Simulation summary

compound	case	theory	remark	result
amorphous Ga-Zn oxide (Ga:Zn = 1:1)	Ga atom (bonded to 5 O at 1.86 to 2.11 Å), defect-free, quenched sample 7	LAK on r2SCAN geometries	such values missed their lab check; a learned potential made the glass	quadrupole coupling C_Q of ⁷¹Ga 16.8 MHz
Ga-Zn-O in the amorphous phase (Ga:Zn at. ratio 2:1)	Ga atom (bonded to 4 O; 3.26 Å from the defect) at interstitial H (charge +1; as a hydroxyl; nearest metals Ga at 2.5 Å, Zn at 2.6 Å, Ga at 3.2 Å, Zn at 3.3 Å and Ga at 3.3 Å)	HSE06 on r2SCAN geometries	such values missed their lab check; a learned potential made the glass; includes a lasting rearrangement of the glass	quadrupole coupling C_Q of ⁷¹Ga -16.2 MHz
Ga-Zn-O in the amorphous phase (Ga:Zn at. ratio 5:1)	Ga atom (bonded to 5 O at 1.87 to 2.09 Å), defect-free, melt-quenched sample 3	r2SCAN with semicore states	such values missed their lab check; a learned potential made the glass	quadrupole coupling C_Q of ⁷¹Ga 17.2 MHz
amorphous In-Ga oxide (In:Ga = 1:5)	Ga atom (bonded to 5 O; 3.37 Å from the defect) at an O vacancy (charge 0; the missing O was bonded to 3 Ga; nearest metals Ga at 1.5 Å, Ga at 1.5 Å, Ga at 3.4 Å, Ga at 3.7 Å and Ga at 3.7 Å)	HSE06 on r2SCAN geometries	such values missed their lab check; a learned potential made the glass; includes a lasting rearrangement of the glass	quadrupole coupling C_Q of ⁷¹Ga 16.8 MHz
In-Ga-O in the amorphous phase (In:Ga at. ratio 2:1)	Ga atom (bonded to 5 O; 3.74 Å from the defect) at interstitial H (charge +1; as a hydroxyl; nearest metals In at 2.5 Å, In at 2.5 Å, In at 2.8 Å, In at 3.0 Å and In at 3.1 Å)	HSE06 on r2SCAN geometries	such values missed their lab check; a learned potential made the glass	quadrupole coupling C_Q of ⁷¹Ga 8.1 MHz
amorphous In-Ga-Zn oxide (In:Ga:Zn = 2:3:1)	Ga atom (bonded to 4 O at 1.84 to 1.88 Å), defect-free, quenched sample 4	LAK on r2SCAN geometries	such values missed their lab check; a learned potential made the glass	quadrupole coupling C_Q of ⁷¹Ga 11.3 MHz
amorphous In-Ga-Zn oxide (In:Ga:Zn = 1:4:1)	Ga atom (bonded to 5 O; to 6 O without the defect; 3.79 Å from the defect) at an O vacancy holding one H (charge +1; as H on metal; the missing O was bonded to 1 In, 1 Ga and 1 Zn; nearest metals Ga at 1.9 Å, In at 2.2 Å, Zn at 2.2 Å, Ga at 3.4 Å and Ga at 3.6 Å)	r2SCAN meta-GGA	such values missed their lab check; a learned potential made the glass	quadrupole coupling C_Q of ⁷¹Ga -20.6 MHz; field-gradient asymmetry η 0.48
non-crystalline Ga$_{2}$O$_{3}$	Ga atom (neighbours O at 1.91, 1.91, 1.95, 1.96, 1.98 and 2.29 Å; nearest metal Ga at 2.88 Å; 2.48 Å from the defect) at interstitial H (charge +1; as a hydroxyl; nearest metals Ga at 2.4 Å, Ga at 2.5 Å, Ga at 2.5 Å, Ga at 2.6 Å and Ga at 3.0 Å)	LAK on r2SCAN geometries	such values missed their lab check; a learned potential made the glass	quadrupole coupling C_Q of ⁷¹Ga 11.6 MHz; field-gradient asymmetry η 0.68
amorphous oxide with a metal composition of In:Ga:Zn = 3:2:1	Ga atom (bonded to 4 O; 3.46 Å from the defect) at an O vacancy holding two H (charge 0; as two H on metals; the missing O was bonded to 3 In and 1 Ga; nearest metals In at 2.1 Å, Ga at 2.2 Å, In at 2.4 Å, In at 2.4 Å and Ga at 3.7 Å)	r2SCAN meta-GGA	such values missed their lab check; a learned potential made the glass	quadrupole coupling C_Q of ⁷¹Ga -11.4 MHz; field-gradient asymmetry η 0.58
amorphous In-Ga oxide (In:Ga = 1:2)	Ga atom (bonded to 4 O; 1.79 Å from the defect) at an O vacancy (charge +2; the missing O was bonded to 1 In and 3 Ga; nearest metals Ga at 1.8 Å, Ga at 2.3 Å, In at 2.8 Å, Ga at 3.2 Å and Ga at 3.5 Å)	HSE06 on r2SCAN geometries	such values missed their lab check; a learned potential made the glass	quadrupole coupling C_Q of ⁷¹Ga 17.6 MHz
In-Ga-O in the amorphous phase (In:Ga at. ratio 1:1)	Ga atom (bonded to 4 O; 2.96 Å from the defect) at interstitial H (charge -1; as H on metal; nearest metals In at 1.8 Å, Ga at 2.9 Å, Ga at 3.0 Å, Ga at 3.2 Å and Ga at 3.3 Å)	r2SCAN meta-GGA	such values missed their lab check; a learned potential made the glass; usually not the lowest form at this charge	quadrupole coupling C_Q of ⁷¹Ga 17.2 MHz; field-gradient asymmetry η 0.61
amorphous In-Ga-Zn oxide (In:Ga:Zn = 1:2:1)	Ga atom (bonded to 5 O at 1.83 to 2.28 Å), defect-free, quenched sample 7	LAK on r2SCAN geometries	such values missed their lab check; a learned potential made the glass	quadrupole coupling C_Q of ⁷¹Ga 16.4 MHz
amorphous In-Ga-Zn oxide (In:Ga:Zn = 1:1:2)	Ga atom (with a share of the trapped electrons; neighbours O at 1.86, 1.87 and 1.95 Å; nearest metal In at 2.58 Å; 2.98 Å from the defect) at interstitial H (charge -1; as a hydroxyl; nearest metals Zn at 2.5 Å, Ga at 2.5 Å, Zn at 2.6 Å, Ga at 2.7 Å and Zn at 2.8 Å)	HSE06 on r2SCAN geometries	such values missed their lab check; a learned potential made the glass; metals trap two of the electrons, and in HSE06 such forms are almost never as stable as charge +1; includes a lasting rearrangement of the glass	quadrupole coupling C_Q of ⁷¹Ga 19.7 MHz; field-gradient asymmetry η 0.57
Ga-Zn-O in the amorphous phase (Ga:Zn at. ratio 1:2)	Ga atom (bonded to 4 O; 2.70 Å from the defect) at interstitial H (charge -1; as H on metal; nearest metals Zn at 1.7 Å, Ga at 1.7 Å, Ga at 2.7 Å, Zn at 2.8 Å and Zn at 3.1 Å)	r2SCAN meta-GGA	such values missed their lab check; a learned potential made the glass; usually not the lowest form at this charge	quadrupole coupling C_Q of ⁷¹Ga 15.4 MHz; field-gradient asymmetry η 0.62